HSE06 gives lead at the hafnium position (Pb$_\text{Hf}$) in monoclinic hafnium oxide (space group P2$_{1}$/c) (charge -1, spin 1/2, about C1 symmetry, nucleus: Pb with 7 O at 2.16 to 2.46 Å, part of the defect and with the most spin) (remark: this charge is never the stable one; the isotropic part lacks core polarization) a principal ²⁰⁷Pb hyperfine value, smallest in magnitude of 43781 MHz, a ²⁰⁷Pb hyperfine tensor eigenvalue intermediate in absolute value of 43801 MHz and a lead-207 (²⁰⁷Pb) principal hyperfine value, largest in size of 43870 MHz.